Simulation summary

Q: What does PBEsol give for an Ir_Al center (next to 9 Al and 3 Mn) in gamma2-Mn₅Al₈ (1 in 16)?
A: The substitution energy is -2.05 eV.

Q: What does r2SCAN give for a Ta_Nb center (next to 12 Al) in Ti₃Nb₃Al₁₀ in Cmmm, no. 65 (1 in 6)?
A: The substitution energy is 0.47 eV.